Q: What does PBEsol give for monoclinic Pd3PtTe4 (palladium platinum telluride) (space group C2/m)?
A: The longitudinal wave velocity of the polycrystalline aggregate is 3.872 km s⁻¹, the transverse wave speed cT in a polycrystalline solid is 1.500 km s⁻¹ and the ΘD (elastic) is 183.2 K.

Q: What does PET-OMAD-S (machine-learned potential) give for NaAg3ZrSe4 (space group P-43m)?
A: The longitudinal wave velocity of the polycrystalline aggregate is 2.950 km s⁻¹, the transverse wave speed cT in a polycrystalline solid is 1.263 km s⁻¹ and the ΘD (elastic) is 141.9 K.

Task: estimate the PBEsol result for HfYB4 (space group Pmmm).
Answer: longitudinal wave velocity of the polycrystalline aggregate 7.764 km s⁻¹, transverse wave speed cT in a polycrystalline solid 5.031 km s⁻¹ and ΘD (elastic) 745.2 K

Q: What does LDA give for tetragonal intermetallic Cd2SnPbBi4 (space group I-4)?
A: The longitudinal wave velocity of the polycrystalline aggregate is 2.692 km s⁻¹, the transverse wave speed cT in a polycrystalline solid is 1.296 km s⁻¹ and the ΘD (elastic) is 130.7 K.

Task: estimate the PBEsol result for tetragonal CaPbMo2O8 (calcium lead molybdenum oxide) (space group I-4).
Answer: longitudinal wave velocity of the polycrystalline aggregate 4.559 km s⁻¹, transverse wave speed cT in a polycrystalline solid 2.328 km s⁻¹ and ΘD (elastic) 323.9 K

Q: What does SevenNet-l3i5 (machine-learned potential) give for cubic intermetallic YZrZn2 (space group Fm-3m)?
A: The longitudinal wave velocity of the polycrystalline aggregate is 4.362 km s⁻¹, the transverse wave speed cT in a polycrystalline solid is 2.167 km s⁻¹ and the ΘD (elastic) is 263.9 K.

Q: What does SevenNet-l3i5 (machine-learned potential) give for cubic intermetallic TaAgCu4 (space group F-43m)?
A: The longitudinal wave velocity of the polycrystalline aggregate is 4.428 km s⁻¹, the transverse wave speed cT in a polycrystalline solid is 1.933 km s⁻¹ and the ΘD (elastic) is 272.2 K.

Q: What does PBEsol give for orthorhombic InGaS2 (indium gallium sulfide) (space group Pmn2_1)?
A: The longitudinal wave velocity of the polycrystalline aggregate is 3.776 km s⁻¹, the transverse wave speed cT in a polycrystalline solid is 2.284 km s⁻¹ and the ΘD (elastic) is 271.0 K.

Task: estimate the HSEsol result for monoclinic Cd3MgS3Te (space group Cm).
Answer: longitudinal wave velocity of the polycrystalline aggregate 4.172 km s⁻¹, transverse wave speed cT in a polycrystalline solid 1.952 km s⁻¹ and ΘD (elastic) 220.5 K

Task: estimate the PBEsol result for orthorhombic S3SeZr8 (space group Imm2).
Answer: longitudinal wave velocity of the polycrystalline aggregate 5.770 km s⁻¹, transverse wave speed cT in a polycrystalline solid 3.149 km s⁻¹ and ΘD (elastic) 384.6 K

Task: estimate the PBEsol result for cubic intermetallic Cr2MoCo (space group Fm-3m) (remark: doubtful).
Answer: longitudinal wave velocity of the polycrystalline aggregate 6.709 km s⁻¹, transverse wave speed cT in a polycrystalline solid 3.508 km s⁻¹ and ΘD (elastic) 508.2 K

Q: What does PBEsol give for triclinic BCu2InSe3Te (space group P1)?
A: The longitudinal wave velocity of the polycrystalline aggregate is 4.312 km s⁻¹, the transverse wave speed cT in a polycrystalline solid is 2.224 km s⁻¹ and the ΘD (elastic) is 267.3 K.